Computed values

compound	space group	system	method	remark	electron affinity (EA) [eV]	observed
MoS₂	-	neutral antisite S on the Mo sublattice (SMo) in a sheet, in-plane strain ε_xx = ε_yy = -2.4%, 36 atoms per cell	DFT-PBEsol	-	5.09	-
PbSiCS	R3m	2D slab, thickness 1 layer	PBE+D3(BJ)	doubtful	3.93	-
In₂GaPAs₂(112̄0) slab	P3m1	4.2 Å thin film	DFT-PBE	-	3.65	-
ordered W₀.₅Mo₀.₅S₂	Cm	2D slab, N = 2 layers	MS2	doubtful	4.25	-
Al₆As₅P(101̄0) slab	P31m	18.1 Å thin film	DFT-PBE	-	3.83	-
LuNaSSe(110) slab	I4₁md	11.9 Å thin film	DFT-PBE	-	2.77	-
BAlAsBi(112̄0) slab	R3m	3.9 Å thin film	HSE06@PBE	-	3.53	-
AlBN₂(112̄0) slab	P3m1	4.3 Å thin film	PW91	-	3.14	-
polar orthorhombic ZrO₂(100) slab	-	7.9 Å thin film	HSE06@PBE	-	3.01	ZrO2 (phase not stated): electron affinity 2.07 eV
MgSn₂O₅(001) slab	Cmcm	5.1 Å thin film	PBE+D3(BJ)	-	5.52	-
rutile (TiO₂)	-	(110) facet, 6.5 Å thin film	r2SCANh	-	4.69	TiO2 (rutile, P42/mnm): electron affinity 3.9 eV (approximate)
LiGaS₂(112̄0) slab	P3m1	15.2 Å thin film	DFT (r2SCAN)	-	4.20	-
Ga₃Sb₂P(010) slab	Imm2	12.5 Å thin film	DFT-PBEsol	-	4.30	-
SnO₂	P6₃mc	2D slab, N = 5 layers	r2SCAN+D3(BJ)	doubtful	6.28	SnO2 (P42/mnm): electron affinity 4.8 eV
Al₄PAsSb₂(010) slab	Cm	8.3 Å thin film	DFT (LDA)	-	4.21	-
InAl₂SbAs₂(100) slab	Imm2	10.5 Å thin film	PBEsol+D3(BJ)	-	4.34	-
YInTe₂Cl₂	Pc	2D slab, N = 2 layers	PBE+D3(BJ)	doubtful	3.85	-
ZrGeO₄(010) slab	Cmmm	13.5 Å thin film	HSE06@PBE	-	5.69	-
CdGeN₂(112̄0) slab	P3m1	8.2 Å thin film	DFT-PBEsol	-	4.95	-
NaS2	I-42d	(110) surface, 3.4 Å film	PBE+D3	-	2.91	-
Rb₂LiRhCl₆(101̄0) slab	P3̄m1	6.0 Å thin film	DFT-PBEsol	-	3.49	-
NaZnSb(100) slab	P4/nmm	6.7 Å thin film	DFT-PBE	-	3.48	-
WSTe	P-3m1	sheet, 2 layers	DFT (r2SCAN)	-	3.10	-
ordered Ga₀.₆Al₀.₄As(100) slab	Imm2	4.1 Å thin film	DFT (LDA)	-	3.73	-
SnF₂(111) slab	Fm3̄m	13.4 Å thin film	DFT-PBEsol	doubtful	2.12	-
ScAlO3	R3c	(11-20) surface, 7.7 Å film	DFT (LDA)	-	3.28	-
Ga₂NAs(112̄0) slab	R3m	7.2 Å thin film	DFT-PBE	-	4.25	-
GaAlSe₃(010) slab	Cm	3.8 Å thin film	vdW-DF	-	4.01	-
Bi₃SbSeTe₅	Pm	2D slab, N = 2 layers	r2SCAN+D4	doubtful	4.30	-
zircon-type LuVO₄(110) slab	-	10.0 Å thin film	DFT (r2SCAN)	-	4.87	-
β-Si3N4	P63/m	(0001) surface, 7.3 Å film	HSE06@PBE	-	3.27	Si3N4 (amorphous): electron affinity 2.1 eV
In₂AlAs₃(100) slab	I4̄m2	6.4 Å thin film	HSE06@PBE	-	4.42	-